Simulation summary

| Crystal | Space group | System | Method | Energy of formation [eV per atom] | measured |
|---|---|---|---|---|---|
| NaPdGe | I-42m | - | r²SCAN | -0.35 | - |
| Pb3Zn3V2TeO14 | #150 | - | r2SCAN+rVV10 | -1.86 | - |
| Li3MnFe2O6 | C2/m | - | r2SCAN+U | -1.99 | - |
| LiYAu2As2 | #164 | non-spin-polarized | r²SCAN | -0.77 | - |
| Mn5H2F8 | #31 | - | r2SCAN+U | -2.34 | - |
| Li4Ni3Fe4O11 | #107 | - | r2SCAN+U | -1.67 | - |
| Li2NiF5 | #8 | - | r2SCAN+U | -2.52 | - |
| HfTaSe | P4/nmm | - | r2SCAN+rVV10 | -0.87 | - |
| Nb4BC4 | #156 | - | r²SCAN | -0.39 | - |
| Li2NbReAl2 | #129 | - | r²SCAN | -0.25 | - |
| RhAl2 | Fm-3m | - | r²SCAN | -0.72 | - |
| Cs2PbCdF6 | #225 | - | PBE | -2.48 | - |
| LiNbO3-type ZnSnO3 | - | - | r2SCAN+rVV10 | -1.81 | - |
| ZnTcF6 | #148 | - | r²SCAN | -2.52 | - |
| ScMoO2(OH)2 | Fdd2 | - | r2SCAN+U | -2.26 | - |
| Ba2CeSnO6 | #87 | - | r²SCAN | -2.97 | - |
| Ca2PrPbN | P4/mmm | - | PBE | -0.88 | - |
| CrF2 | #61 | - | r2SCANh | -2.87 | CrF2 (P21/c): formation enthalpy = -761.5 kJ/mol (298 K) |
| SrPb2(PF6)F5 | #1 | - | r2SCAN+rVV10 | -3.02 | - |
| MnVO4 | #119 | - | r2SCAN+U | -2.10 | - |
| BaPdGe | P213 | - | PBE | -0.76 | - |
| Mg2Hf2Ta2O11 | #12 | non-spin-polarized | PBE | -3.05 | - |
| CuPt5O8 | #115 | - | r²SCAN | -0.57 | - |
| La2IrSi | #26 | - | r²SCAN | -0.83 | - |